LiMg2GaTe4 (space group #121) was studied in derived from HSE06, and from the study of doping limits (r2SCAN+rVV10, against HSE06's band edges), where its Fermi energy range ΔEF between the two doping limits equals 0.94 eV.
Within derived from HSE06, and from the study of doping limits (r2SCAN+rVV10, against HSE06's band edges), Li3GaGeSe5 (space group Cc) is found to have a Fermi energy range ΔEF between the two doping limits of 0.94 eV.
MgCdS2 (space group #115) was studied in derived from HSE06, and from the study of doping limits (r2SCAN, against HSE06's band edges), where its Fermi energy range ΔEF between the two doping limits equals 3.30 eV.
MgAl6SiP8 (space group Pm) was studied in derived from HSE06, and from the study of doping limits (r2SCAN, against HSE06's band edges), where its Fermi energy range ΔEF between the two doping limits equals 0.77 eV.
Within derived from HSE06, and from the study of doping limits (r2SCAN+rVV10, against HSE06's band edges), AgAl5S8 (space group #111) is found to have a Fermi energy range ΔEF between the two doping limits of 1.23 eV.
Within derived from HSE06, and from the study of doping limits (r2SCAN+rVV10, against HSE06's band edges), Li2CdSe2 (space group #137) is found to have a Fermi energy range ΔEF between the two doping limits of 1.09 eV.
Within derived from HSE06, and from the study of doping limits (r2SCAN+rVV10, against HSE06's band edges), LiAlSiTe4 (space group #82) is found to have a Fermi energy range ΔEF between the two doping limits of 0.75 eV.
NaSrCaNF2 (space group #156) was studied in derived from HSE06, and from the study of doping limits (r2SCAN, against HSE06's band edges), where its Fermi energy range ΔEF between the two doping limits equals 1.08 eV.